PbMgGa₂N₄ [I4̄2m] by r²SCAN -> Eb (hydrogenic donor) 12.2 meV, effective Bohr radius of a hydrogenic donor 48.0 Å, total (electronic + ionic) dielectric constant ε0 for screening of a point charge 12.3
InGeTe₃ [P3̄1m] by r2SCAN+rVV10 -> Eb (hydrogenic donor) 18.9 meV, effective Bohr radius of a hydrogenic donor 22.2 Å, total (electronic + ionic) dielectric constant ε0 for screening of a point charge 17.2
BaGa₂Te₂Se₂ [Cccm] by r2SCAN+rVV10 -> Eb (hydrogenic donor) 50.6 meV, effective Bohr radius of a hydrogenic donor 14.1 Å, total (electronic + ionic) dielectric constant ε0 for screening of a point charge 10.3
LiInS2 [Pna21] by r²SCAN -> Eb (hydrogenic donor) 93.7 meV, effective Bohr radius of a hydrogenic donor 10.3 Å, total (electronic + ionic) dielectric constant ε0 for screening of a point charge 7.5
Y3CuGeSe7 [P63] by r²SCAN -> Eb (hydrogenic donor) 28.9 meV, effective Bohr radius of a hydrogenic donor 15.1 Å, total (electronic + ionic) dielectric constant ε0 for screening of a point charge 16.4
aluminium sulphide (Al₂S₃) [R3̄c] by r²SCAN -> Eb (hydrogenic donor) 37.9 meV, effective Bohr radius of a hydrogenic donor 13.2 Å, total (electronic + ionic) dielectric constant ε0 for screening of a point charge 14.3
Zn₅SeS₄ [I4̄m2] by r²SCAN -> Eb (hydrogenic donor) 35.0 meV, effective Bohr radius of a hydrogenic donor 23.5 Å, total (electronic + ionic) dielectric constant ε0 for screening of a point charge 8.7
MgCd₇Te₈ [F4̄3m] by r2SCAN+rVV10 -> Eb (hydrogenic donor) 15.2 meV, effective Bohr radius of a hydrogenic donor 47.7 Å, total (electronic + ionic) dielectric constant ε0 for screening of a point charge 9.9
wurtzite aluminium nitride by r²SCAN -> Eb (hydrogenic donor) 71.8 meV, effective Bohr radius of a hydrogenic donor 12.2 Å, total (electronic + ionic) dielectric constant ε0 for screening of a point charge 8.1
melilite-type Nd₂Be₂GeO₇ by r²SCAN -> Eb (hydrogenic donor) 81.3 meV, effective Bohr radius of a hydrogenic donor 8.1 Å, total (electronic + ionic) dielectric constant ε0 for screening of a point charge 11.1
half-Heusler ScPtSb [F-43m] by r²SCAN -> Eb (hydrogenic donor) 51.5 meV, effective Bohr radius of a hydrogenic donor 7.3 Å, total (electronic + ionic) dielectric constant ε0 for screening of a point charge 18.7
Mg₂In₂S₅ [P3̄m1] by r2SCAN+rVV10 -> Eb (hydrogenic donor) 30.3 meV, effective Bohr radius of a hydrogenic donor 22.1 Å, total (electronic + ionic) dielectric constant ε0 for screening of a point charge 10.8
defect chalcopyrite zinc indium telluride by r2SCAN+rVV10 -> Eb (hydrogenic donor) 14.2 meV, effective Bohr radius of a hydrogenic donor 43.3 Å, total (electronic + ionic) dielectric constant ε0 for screening of a point charge 11.6
Cd4ZnSe5 [R3m] by r²SCAN -> Eb (hydrogenic donor) 13.8 meV, effective Bohr radius of a hydrogenic donor 51.2 Å, total (electronic + ionic) dielectric constant ε0 for screening of a point charge 10.2
SrEr₂O₄ [Pnma] by r²SCAN -> Eb (hydrogenic donor) 56.5 meV, effective Bohr radius of a hydrogenic donor 7.3 Å, total (electronic + ionic) dielectric constant ε0 for screening of a point charge 17.4
AgHg₂GaS₄ [I4̄2m] by r²SCAN -> Eb (hydrogenic donor) 4.1 meV, effective Bohr radius of a hydrogenic donor 100.8 Å, total (electronic + ionic) dielectric constant ε0 for screening of a point charge 17.5
Mg₃Hg₂Se₅ [I4̄m2] by r2SCAN+rVV10 -> Eb (hydrogenic donor) 17.1 meV, effective Bohr radius of a hydrogenic donor 36.9 Å, total (electronic + ionic) dielectric constant ε0 for screening of a point charge 11.4
Rb₃GaO₃ [C2/m] by r²SCAN -> Eb (hydrogenic donor) 110.0 meV, effective Bohr radius of a hydrogenic donor 8.1 Å, total (electronic + ionic) dielectric constant ε0 for screening of a point charge 8.9
dilithium metasilicate (Li₂SiO₃) [Cmc2₁] by r²SCAN -> Eb (hydrogenic donor) 298.0 meV, effective Bohr radius of a hydrogenic donor 4.2 Å, total (electronic + ionic) dielectric constant ε0 for screening of a point charge 6.0
AgInTeSe [I2₁2₁2₁] by r2SCAN+rVV10 -> Eb (hydrogenic donor) 5.8 meV, effective Bohr radius of a hydrogenic donor 104.4 Å, total (electronic + ionic) dielectric constant ε0 for screening of a point charge 12.0
Ga₂SnI₈ [C2/m] by r2SCAN+rVV10 -> Eb (hydrogenic donor) 226.09 meV, effective Bohr radius of a hydrogenic donor 4.7 Å, total (electronic + ionic) dielectric constant ε0 for screening of a point charge 7.3
MgCdZn2Te4 [I-4] by r2SCAN+rVV10 -> Eb (hydrogenic donor) 21.0 meV, effective Bohr radius of a hydrogenic donor 35.9 Å, total (electronic + ionic) dielectric constant ε0 for screening of a point charge 9.5
dicalcium germanide (Ca₂Ge) [Pnma] by r²SCAN -> Eb (hydrogenic donor) 8.9 meV, effective Bohr radius of a hydrogenic donor 31.9 Å, total (electronic + ionic) dielectric constant ε0 for screening of a point charge 24.5
KSn₂Se₄ [Cm] by r2SCAN+rVV10 -> Eb (hydrogenic donor) 71.4 meV, effective Bohr radius of a hydrogenic donor 7.9 Å, total (electronic + ionic) dielectric constant ε0 for screening of a point charge 14.5